Formula, Symmetry, Functional, Remark, Result
CeDyN2, R-3m, HSE06, 4f moments left out, sizes of the largest moments within atomic spheres (Ce) 0.84 μB
Y2PdAu8, Immm, r2SCAN, -, states at the Fermi level 0.38 per eV per atom